Within HSE06 with spin–orbit coupling, Cu2HgO4 (space group I4_1/a, tetragonal) is found to have a undoped conductivity over relaxation time (900 K) of 0.00076 ×10¹⁸ per Ω m s.
LiCoF4 (space group P21/c) was studied in r2SCAN+U, where its nearest neighbours (Co–F) equals 1.83 Å and its nearest neighbours (Li–F) equals 2.00 Å.
Within r²SCAN, Lu3AlO6 (space group Cmc2_1, orthorhombic) (remark: without LO-TO splitting) is found to have a top optical phonon of 769 cm-1.
Hole transport in PtSnTe (space group Pca2_1, orthorhombic) was studied in r2SCAN with spin–orbit coupling (remark: The undoped crystal's own electrons and holes change the coefficient by 10 μV/K or more up to 10¹⁹ per cm³ at 300 K, up to 10²⁰ at 600 K and up to 10²⁰ at 900 K, and the second set's often at heavier doping and lower temperature too. Those values hang on the gap, and on giving electrons and holes the same relaxation time. r2SCAN usually makes a gap too narrow. HSE06 gives these bands a gap of 0.17 eV), where its Seebeck coefficient at 300 K (doping 1e+18 per cm³) equals 126 μV/K, its Seebeck coefficient at 300 K (doping 1e+19 per cm³) equals 220 μV/K, its Seebeck coefficient at 300 K (doping 1e+20 per cm³) equals 149 μV/K and its Seebeck coefficient at 300 K (doping 1e+21 per cm³) equals 60 μV/K.
AgAlSeS (space group I2_12_12_1, orthorhombic) was studied in r²SCAN, where its mean longitudinal polar phonon equals 35 meV.
Within r2SCAN+rVV10 and r2SCAN, LaRhTe (space group F-43m) (remark: signs depend on the cell's orientation) is found to have a piezoelectric stress coefficient (e14) of 0.15 C/m².
GaCrMoO6 (space group P4_2nm, tetragonal) was studied in r2SCAN+U and HSE06, where its elastic constant (C11) equals 287 GPa, its elastic constant (C12) equals 203 GPa, its elastic constant (C13) equals 148 GPa, its elastic constant (C33) equals 453 GPa, its elastic constant (C44) equals 111 GPa and its elastic constant (C66) equals 211 GPa.
Within HSE06 with spin–orbit coupling, electron carriers in K4PbO4 (space group P-1, triclinic) is found to have a highest power factor over relaxation time (300 K) of 3.0 ×10¹⁰ W/(m K² s), a highest power factor over relaxation time (600 K) of 8.2 ×10¹⁰ W/(m K² s) and a highest power factor over relaxation time (900 K) of 14 ×10¹⁰ W/(m K² s).